Task: estimate the r²SCAN result for an O atom (bonded to 1 In, 1 Ga and 1 Zn; 3.04 Å from the defect) at an O vacancy holding one H (charge +1; as H on metal; the missing O was bonded to 1 In and 3 Zn; nearest metals Zn at 1.8 Å, Zn at 2.0 Å, In at 2.2 Å, Zn at 2.6 Å and Ga at 3.3 Å) in InGaZnO₄ in the amorphous phase (remark: not checked against measurements; a learned potential made the glass; without the cell's charged background, about 0.2 eV higher per unit of positive charge; with the core hole its sign may differ).
Answer: initial-state O 1s binding-energy shift (relative to its element's mean in the defect-free film) -0.05 eV and initial-state O 1s binding-energy shift (relative to the same atom without the defect) 0.22 eV